Computed values

## GaZnAu2Sr(100) (I-4m2, No. 119), 10.7 Å film
HSE06 hybrid DFT results
calculated band-gap energy: 0.00 eV

## Mo4BiY3N12 (C2, No. 5)
DSH results
calculated band-gap energy: 2.35 eV

## Pd12TeSeS2 (Imm2)
r2SCAN meta-GGA results
remark: doubtful: it relaxed to a cell whose proportions differ from the given one's by over 8%
calculated band-gap energy: 0.00 eV

## Al12Si (Im-3, No. 204)
GGA-PBEsol results
calculated band-gap energy: 0.00 eV

## ZnMgS2 (P3m1, No. 156)
HSE12 results
calculated band-gap energy: 4.00 eV

## SnCd2SeS3 (P1, No. 1)
HSE06 hybrid DFT results
calculated band-gap energy: 2.18 eV

## WTa2 (P-3m1, No. 164)
HISS results
calculated band-gap energy: 0.00 eV

## Ir3Ti4 (R-3, No. 148)
GGA-PBEsol results
calculated band-gap energy: 0.00 eV

## Sr2PtH6 (Cmce), (110) surface, 7.7 Å film
TASK results
calculated band-gap energy: 3.09 eV

## Y4SeS2(11-20) (R-3m, No. 166), 9.6 Å film
GGA-PBEsol results
calculated band-gap energy: 0.00 eV

## GaNiTa(10-10) (P-62m, No. 189), 5.4 Å film
r²SCAN+rVV10 results
calculated band-gap energy: 0.00 eV

## VZr2Hf2Se10 (C2/m, No. 12), ultrathin sheet, 1 layer
PBEsol+DMFT results
calculated band-gap energy: 0.00 eV

## SnVS4 (C2/m, No. 12)
HISS results
remark: doubtful: the run may have ended in a false, metastable or unconverged electronic or spin state
calculated band-gap energy: 0.00 eV

## GaAlAg2Cl2Br6 (P1, No. 1)
r2SCAN meta-GGA results
calculated band-gap energy: 3.48 eV

## GaIn (Cmmm, No. 65)
WC results
calculated band-gap energy: 0.00 eV

## NbNi2Sn, (110) film, about 11 Å thick
HSE06 hybrid DFT results
calculated band-gap energy: 0.00 eV